First-principles data

orthorhombic NiAg₈In₅ in Amm2, -1.5% biaxial strain in the (001) plane by PBEsol -> density of electronic states g(E) within roughly 0.4 eV on either side of the Fermi level 0.326 states/eV per atom, E(ε) − E(0) 3.671 meV per atom, average in-plane normal stress (+ tensile, − compressive) -2.254 GPa
hexagonal CsCuSe in P6₃/mmc, on the lattice of TlCuSe by BEEF-vdW -> Hill-averaged shear modulus G_H 29.88 GPa, isotropic Young's modulus in the Voigt–Reuss–Hill (VRH) scheme 76.83 GPa, elastic constant C11 104.2 GPa, elastic constant C12 43.64 GPa, elastic constant C13 41.09 GPa
monoclinic Ag₃InP₂O₈ in C2/m by HSE06 -> a 8.761 Å, b 5.550 Å, lattice parameter c 7.397 Å, D_calc 5.819 g cm⁻³, mean nearest-neighbour (NN) spacing 1.734 Å, ∠(a, c) of the conventional cell 94.41 degrees
monoclinic Bi₄Te₄SeS in P2/m, -1.5% uniaxial strain along [010] by PBEsol0 -> calculated E_g 1.42 eV
cubic YTiF₆ in Fm-3m by PET-OMat-S (machine-learned potential) -> atomic volume 18.1 Å3/atom
hexagonal Te₂Se in P6₃mc, +3% uniaxial strain along [0001], other dimensions held by r2SCAN+rVV10 -> CBM effective mass 0.12 m0
monoclinic C₁₂H₃₀I₄N₂ in C2/m, at 3 GPa by r2SCAN -> static relative permittivity 6.3
tetragonal Hf₄ZrAg₅ in P4/mmm by PBEsol (remark: without LO-TO splitting) -> highest phonon wavenumber at q = 0 (without LO–TO splitting) 171 cm-1
tetragonal Ti₄CO₂N in P4/mmm by PBEsol+DMFT -> calculated E_g 0.00 eV
orthorhombic ZrMoSi in Pnma, -0.75% biaxial strain in the (001) plane by PET-OMat-S (machine-learned potential) -> atomic volume 16.8 Å3/atom
Ba6MgPbO2 in Fm-3m, +2% biaxial strain in the (001) plane by MS0 -> density of electronic states g(E) within roughly 0.2 eV on either side of the Fermi level 0.859 states/eV per atom
YPd2Mg3 in P6/mmm by r2SCAN -> density of electronic states g(E) within roughly 0.2 eV on either side of the Fermi level 0.544 states/eV per atom
LuAgO2 in P63/mmc, +1.12% shear strain between [0001] and [1-100] by mTASK -> calculated lowest direct bandgap 3.554 eV
monoclinic W₂TiS₅Te in Cm, -1% biaxial strain in the (001) plane by HSE06+D3 -> a 15.90 Å, b 3.215 Å, lattice parameter c 7.502 Å, D_calc 6.628 g cm⁻³, mean nearest-neighbour (NN) spacing 2.411 Å, minimum first-shell distance around Te 2.707 Å
tetragonal PtCuO₄ in I4₁md by HSE06 (remark: doubtful) -> formation energy -0.22 eV/atom
monoclinic C₈H₂₀AsLiO₄ in C2/c by r2SCAN+D3(BJ) (remark: doubtful: two programs disagree under rVV10) -> a 12.83 Å, b 8.005 Å